Computed values

5-cation-layer rutile (P42/mnm) GeO₂(101) slab in vacuum, zero adsorbate coverage by r²SCAN on r²SCAN+rVV10 geometries (remark: not checked against measurements) → surface formation energy (mean of both faces) 1.79 J m-2, energy relative to bulk rutile (P42/mnm) 519.1 meV per cation, magnitude of the vacuum potential step across the slab 0.00 eV
free-standing (100) slab of monoclinic (P21/c) ZrO₂ with 6 cation layers, zero adsorbate coverage by HSE06 on r²SCAN+rVV10 geometries (remark: not checked against measurements) → surface formation energy (mean of both faces) 1.62 J m-2, ΔE_tot w.r.t. the bulk P21/c phase 468.0 meV per cation, magnitude of the vacuum potential step across the slab 0.00 eV